Simulation summary

orthorhombic SiO$_2$ (silicon dioxide) (#33) by non-SCC DFTB (tight binding) -> G$_{VRH}$ 33.75 GPa, VRH-averaged elastic modulus E 66.66 GPa, polycrystalline Poisson's ratio ν (Hill average) -0.013, polycrystalline longitudinal sound velocity 5.286 km/s, polycrystalline transverse sound velocity 3.761 km/s, Debye temperature Θ$_D$ from the average sound velocity 504.0 K [observed: SiO2 (amorphous): transverse speed of sound = 3764 m/s, or 3.764 km/s (293 K), Debye temperature = 492 K (low-temperature limit); SiO2 (amorphous, fused quartz): shear modulus = 31 GPa (293 K), longitudinal speed of sound = 5.94 km/s (298 K, Brillouin scattering); SiO2 (amorphous, fused silica): Young's modulus = 72.4 GPa (298 K); SiO2 (amorphous, vitreous): Poisson's ratio = 0.17 (298 K)]
monoclinic HfZrSn$_2$S$_8$ (#12), under uniaxial strain of -0.5% in the [010] direction by r2SCAN -> electron effective mass m* 0.33 m0
HfTiN2 (P4/mmm) by PBEsol -> atomic volume 10.4 Å^3/atom
orthorhombic W$_2$CoPtP$_2$ (#31), ε$_{biax}$ = -0.5% in the (001) plane by PET-MAD-S 1.6 (machine-learned potential) -> strain energy per atom 0.746 meV/atom, average in-plane stress (tensile positive) -1.796 GPa